First-principles data

Task: estimate the r²SCAN+rVV10 result for a C atom (in a molecule with no bond to the surface; bonded to O and 2 C; one of 2 alike) of intact adsorbed hexafluoroacetylacetone (enol) on α-cristobalite SiO2(101) with 4.9 single silanols per nm² (coverage 0.61 per nm²).
Answer: bonded C–O distance 1.31 Å, smallest bonded C–C distance 1.36 Å, largest bonded C–C distance 1.52 Å and height along the surface normal, measured from the adsorbate-free slab's topmost heavy atom 1.9 Å

Q: What does r²SCAN+rVV10 give for a C atom (in C4MoO4; bonded to O and Mo, and to Ir of the surface) of reacted Mo(CO)6 (split into C4MoO4 (on Ir) and 2 × CO (on Ir)) on bare Ir(111) (coverage 0.98 per nm²) (remark: other products may be lower)?
A: The bonded C–O distance is 1.17 Å, the bonded C–Mo distance is 2.14 Å, the C–Ir(surf) bond length is 2.07 Å and the height along the surface normal, measured from the adsorbate-free slab's topmost heavy atom is 2.2 Å.